Simulation summary

formula, system, theory, remark, mean bond length ⟨r⟩ of the stretching bonds [angstrom], axial component of the bond's Cartesian interatomic force constant [eV/Å²]
low-cristobalite SiO2(101) (single-silanol coverage: 4.9 nm⁻²), "band of the antisymmetric Mo-Cl stretch of Cl bonded to Mo (one mode per cell) at the reacting site after the step O-MoCl4* + NH3 → O-MoCl3(NH2)* + HCl (earlier: MoCl5 binds at O-H and loses Cl as HCl), 1.6 nm² cell", r2SCAN+rVV10, the product may have lower forms, 2.279, 12.7